Simulation summary

compound, space group, functional, "near-Fermi-level density of states (DOS, window half-width ≈ 0.4 eV) [states/eV per atom]"
HfNi4Al3, R-3m, HSE12, 0.338